Formula & System & Method & Remark & v$_{L}$ along c at constant D [km s⁻¹] \\
\hline
Ge-doped wurtzite Zn$_{0.67}$Mg$_{0.33}$O with Ge on 4.17% of cation sites and charge-compensating vacancies on 4.17% of cation sites & stress-free, one quasi-random Zn28Mg16Ge2O48 cell & PBEsol & not checked against measurements & 6.17 \\